KBiF4 (P21/m) by DD-r2SCANH with spin-orbit coupling => calculated bandgap energy 7.5 eV
YHg3Br6 (C2/m) by r2SCAN+rVV10 => calculated bandgap energy 2.7 eV
scandium oxysulphide (P3̄m1, no. 164) by HSE06 => calculated bandgap energy 3.2 eV
AgRuO3 (R-3c) by PBE => calculated bandgap energy 0.1 eV